First-principles data

| Crystal | Symmetry | System | Method | Result |
|---|---|---|---|---|
| O6Ta2Zn | P42/mnm | H interstitial defect, at the allowed chemical potentials that minimize its formation energy | r2SCAN with HSE06 band edges | formation energy E_f of the defect with charge +1 for a Fermi level at the top of the valence band -2.07 eV; formation energy E_f of the defect with charge -1 for a Fermi level at the top of the valence band 6.18 eV |
| orthorhombic SiSr2 | Pnma | substitutional N impurity at the Si site, at the allowed chemical potentials that minimize its formation energy | r2SCAN with HSE06 band edges | formation energy E_f of the defect with charge +1 for a Fermi level at the top of the valence band 0.58 eV; formation energy E_f of the defect with charge 0 for a Fermi level at the top of the valence band 1.22 eV; formation energy E_f of the defect with charge -1 for a Fermi level at the top of the valence band 2.15 eV; formation energy E_f of the defect with charge -2 for a Fermi level at the top of the valence band 3.33 eV |